{"formula": "Tl2ReCl2F4", "sg": "C2/m", "xc": "r2SCAN+rVV10 shifted to the HSE06 gap", "absorption threshold for vertical transitions at α = 1 μm⁻¹ [eV]": 3.74, "calculated absorption threshold measured from the band-gap energy [eV]": 0.41, "absorption threshold for vertical transitions at α = 10 μm⁻¹ [eV]": 5.29, "α_dir(589 nm) [per μm]": 0.00, "ideal solar cell efficiency η (thickness L = 0.5 μm, direct absorption) [%]": 0.7}
{"formula": "Mo5B6", "sg": "Cmmm", "xc": "r2SCAN meta-GGA", "E_f [eV per atom]": -0.46}
{"formula": "Pd2InSn", "sg": "Imma", "xc": "r2SCAN meta-GGA", "shortest Pd–Sn bond length [Å]": 2.69, "shortest Pd–In bond length [Å]": 2.73}
{"formula": "orthorhombic Nb₁₂PtGa₃", "sg": "Pmmm, #47", "xc": "r2SCAN meta-GGA", "optical reflectivity R at 450 nm [%]": 57, "optical reflectivity R at 550 nm [%]": 63, "optical reflectivity R at 633 nm [%]": 65, "optical reflectivity R at 650 nm [%]": 65}
{"formula": "orthorhombic PTeCl₉", "sg": "Ima2, #46", "xc": "r2SCAN+rVV10", "electron effective mass m* [mₑ]": 4.30}
{"formula": "orthorhombic CaMgPb", "sg": "Pnma, #62", "xc": "r2SCAN meta-GGA", "optical reflectivity R at 450 nm [%]": 61, "optical reflectivity R at 550 nm [%]": 63, "optical reflectivity R at 633 nm [%]": 56, "optical reflectivity R at 650 nm [%]": 56}
{"formula": "RhPt3Sn4", "sg": "P2/m", "xc": "r2SCAN meta-GGA", "(ρλ)_max (worst transport axis) [×10⁻¹⁶ Ω m²]": 16.6}
{"formula": "orthorhombic YPdPt", "sg": "Cmcm, #63", "xc": "r2SCAN meta-GGA", "shortest Y–Pd bond length [Å]": 2.74, "shortest Pd–Pt bond length [Å]": 2.79}
{"formula": "monoclinic Ca₃HfSi₂O₉", "sg": "P2₁/c, #14", "xc": "r2SCAN meta-GGA", "electron effective mass m* [mₑ]": 0.68}
{"formula": "trigonal Cs₃BiV₂O₈", "sg": "P-3m1, #164", "xc": "r2SCAN shifted to the HSE06 gap + spin-orbit coupling", "ordinary refractive index at 589 nm": 2.05, "refractive index nc at 589 nm": 2.03}
{"formula": "orthorhombic CsIn₇S₉", "sg": "Pmmn, #59", "xc": "HSE06 hybrid DFT", "calculated direct band gap [eV]": 2.55, "calculated Eg (with SOC) [eV]": 2.48}
{"formula": "orthorhombic SrTm₂S₄", "sg": "Pnma, #62", "xc": "r2SCAN meta-GGA", "remark": "4f levels left out", "pressure coefficient of the band gap dE_g/dP [meV/GPa]": -45.6, "calculated volume deformation potential of the band gap aV [eV]": 3.12, "calculated logarithmic volume derivative of the minimum direct bandgap [eV]": 3.12, "bulk modulus B [GPa]": 68.5}
{"formula": "orthorhombic Ba₁₄SrIr", "sg": "Imm2, #44", "xc": "r2SCAN meta-GGA", "net magnetic moment μ [μB per atom]": 0.01}
{"formula": "hexagonal CaAs₂O₆", "sg": "P6₃/mcm, #193", "xc": "r2SCAN meta-GGA", "density-of-states mass of conduction electrons [mₑ]": 0.51, "Nc at 300 K [cm⁻³]": 9.2e+18, "energy difference between the first and second conduction bands [eV]": 0.68, "effective mass of holes [mₑ]": 3.7, "hole density-of-states effective mass [mₑ]": 10, "NV (300 K) [cm⁻³]": 8.2e+20}
{"formula": "tetragonal tantalum diantimonide (TaSb₂)", "sg": "I4/mcm, #140", "xc": "r2SCAN meta-GGA", "volume per atom [Å^3/atom]": 22.1}
{"formula": "hexagonal Th₆PdSb₂", "sg": "P-62m, #189", "xc": "r2SCAN+rVV10", "average volume of thorium atoms by Bader partitioning [Å^3]": 28.6, "average volume of palladium atoms by Bader partitioning [Å^3]": 25.8, "average volume of antimony atoms by Bader partitioning [Å^3]": 32.0}
{"formula": "cubic ZnGaBi", "sg": "F-43m, #216", "xc": "r2SCAN meta-GGA", "3d-projected electron count per Zn site in the occupied bands": 10, "DOS-weighted average of E − EF over occupied Zn 3d states [eV]": -7.76, "4s-projected electron count per Ga site in the occupied bands": 1.8, "DOS-weighted average of E − EF over occupied Ga 4s states [eV]": -5.18, "4p-projected electron count per Ga site in the occupied bands": 1.9, "6s-projected electron count per Bi site in the occupied bands": 1.8}
{"formula": "rhombohedral Cs₆NpO₆", "sg": "R-3, #148", "xc": "r2SCAN meta-GGA", "bulk-to-shear modulus ratio": 1.72, "longitudinal sound velocity [km s⁻¹]": 2.73, "vt [km s⁻¹]": 1.56, "mean sound speed [km s⁻¹]": 1.74, "Debye temperature TD [K]": 177, "minimum lattice contribution to the thermal conductivity [W/m-K]": 0.38}
{"formula": "C-type RhP₃O₉", "sg": "Cc, #9", "xc": "r2SCAN meta-GGA", "mh at 8° to the (100) plane normal [mₑ]": 3.0, "hole effective mass mh* at 8° from [001] [mₑ]": 40}
{"formula": "monoclinic ScPSe₄", "sg": "C2/m, #12", "xc": "r2SCAN meta-GGA", "Eg (r2SCAN, no SOC) [eV]": 1.00}
{"formula": "monoclinic Rb₃K₃CrCl₈", "sg": "C2/m, #12", "xc": "HSE06 hybrid DFT", "calculated Eg [eV]": 3.40}
{"formula": "triclinic YMnGeO₅", "sg": "P-1, #2", "xc": "r2SCAN+U", "E_f [eV per atom]": -2.64}
{"formula": "tetragonal HoMn₁₂", "sg": "I-4m2, #119", "xc": "r2SCAN meta-GGA", "second-order elastic constant C11 [GPa]": 176, "second-order elastic constant C12 [GPa]": -1.5, "second-order elastic constant C13 [GPa]": 30.9, "second-order elastic constant C33 [GPa]": 134, "second-order elastic constant C44 [GPa]": 66.6, "second-order elastic constant C66 [GPa]": 42.9}
{"formula": "tetragonal KTaCl₂F₄", "sg": "P4₂/mcm, #132", "xc": "r2SCAN meta-GGA", "average Bader charge of K [e]": 0.91, "average Bader charge of Ta [e]": 3.10, "average Bader charge of Cl [e]": -0.62, "average Bader charge of F [e]": -0.69}